Simulation summary

Q: What does optB88-vdW give for La2PdCuGe2 in P-6m2 (+2.4% uniaxial strain along [1-100], other dimensions held)?
A: The computed band gap is 0.00 eV.

Q: What does r2SCAN give for BaYAgSSe2 in Cmcm, #63?
A: The computed band gap is 1.73 eV.

Q: What does LC-ωPBE give for RhScBr6 in C2, #5 (on the lattice of RhAlBr6)?
A: The computed band gap is 8.05 eV.

Q: What does rVV10 give for HfSn2S5Se in P3m1, #156 (on the lattice of HfTi2S5Se) (remark: doubtful: the gap is so narrow that the bands may be crossed or inverted)?
A: The computed band gap is 0.02 eV.

Task: estimate the HSE06 result for HgZn4SeTe4 in Cm.
Answer: computed band gap 1.31 eV

Task: estimate the PBEsol result for FrTlI2 in R-3m, #166.
Answer: computed band gap 2.73 eV

Q: What does HSE06 give for SrNiRuGe2 in F222, #22?
A: The computed band gap is 0.00 eV.

Q: What does revTPSS give for SrGaSb in P3m1, #156?
A: The computed band gap is 0.19 eV.

Task: estimate the HSE12s result for Hf4Si2AsPTe4 in I-42m.
Answer: computed band gap 0.00 eV

Task: estimate the HSEsol+SOC result for TiNbNi2Zn2 in P-3m1, #164.
Answer: computed band gap 0.00 eV

Q: What does HSE06 give for Pt3In2Cu in P-3m1, #164?
A: The computed band gap is 0.00 eV.

Task: estimate the PBE0-1/3 result for LiBa2AgAs2 in P-6m2 (on the lattice of LiBa2AgP2).
Answer: computed band gap 2.03 eV